1. Tc–Rh pair (neutral atoms, isolated), collision: head-on, energy: CM frame, electronic state: lowest found: scalar-relativistic CCSD(T) (remark: not checked against measurements) distance of closest approach (at 3000 eV) 0.4878 Å
2. Ga–Ta pair (neutral atoms, isolated), collision: head-on, energy: CM frame, electronic state: lowest found: scalar-relativistic LDA (remark: not checked against measurements) distance of closest approach (at 300 eV) 0.876 Å, distance of closest approach (at 1000 eV) 0.657 Å, distance of closest approach (at 3000 eV) 0.4824 Å